Simulation summary

[TASK] rhombohedral PtNiH6 (R-3): near-Fermi-level density of states (DOS, window half-width ≈ 0.2 eV) = 0.145 states/eV per atom
[r2SCAN meta-GGA] Co2N (Pnnm), +3.6% shear strain between [010] and [100]: near-Fermi-level density of states (DOS, window half-width ≈ 0.2 eV) = 0.792 states/eV per atom, elastic strain energy = 5.461 meV/atom, shear stress σs = 5.473 GPa